optB88-vdW//r2SCAN+rVV10 run on model SiOCH: methylated a-SiO2, 2.8 Si-CH3 nm⁻², 1.4 OH nm⁻², reaction OH* + ethanedithiol → C2H5S2* + H2O (ethanedithiol = 1,2-ethanedithiol), 1.45 nm² cell (remark: r2SCAN+rVV10 missed its lab check on barriers; a lower path may exist; one patch of a glass that a learned potential made; the slab may have a lower form) finished: activation energy from the adsorbed state = 1.84 eV, E_TS relative to the separated reactants = 0.85 eV
rev-vdW-DF2//r2SCAN+rVV10 run on F-terminated Si(110) (one F per surface Si atom), etch step (*Si)(*SiF)2SiF + HF(g) → (*SiF)2SiF2 + *SiH (HF breaking the Si-Si back bond), 1.25 nm² cell (remark: r2SCAN+rVV10 missed its lab check on barriers) finished: activation barrier relative to the adsorbed reactants = 1.57 eV, TS energy relative to isolated reactants = 1.36 eV, back-reaction barrier = 2.10 eV, effective barrier (largest energy rise from an earlier to a later state along the pathway) = 1.57 eV
RPBE//r2SCAN+rVV10 run on otherwise clean Si0.5Ge0.5(001)-2×1, strained to the lattice of Si (−2.0%), reaction BH* → B* + H* (decomposition of an adsorbed fragment; the group's H moves to a surface Ge atom that is bonded to its site) bridging neighbouring atoms of two dimers in one row (Si and Si), 2.36 nm² cell (remark: r2SCAN+rVV10 missed its lab check on barriers; one random arrangement of the alloy; the reference surface relaxed to a lower form; the surface rearranged as it relaxed) finished: activation energy = 1.96 eV, reverse barrier height E_b,rev = 1.26 eV
HSE06-D3(BJ)//r2SCAN+rVV10 run on β-Si3N4(0001) with 6.0 NH2 and 6.0 NH per nm², etch step (*N)2SiF2 + HF(g) + iPrOH(g) → (*N)SiF3 + *NH + CH3(CH(CH3)(OH))(g) (HF breaking the Si-N back bond, with iPrOH as the proton's relay; once the site has reacted with 1 HF; the site also has a dative bond to *NH2), 1.50 nm² cell (remark: r2SCAN+rVV10 missed its lab check on barriers; a lower adsorbed state, with the proton already passed, may exist; a lower path may exist) finished: activation barrier relative to the adsorbed reactants = 1.40 eV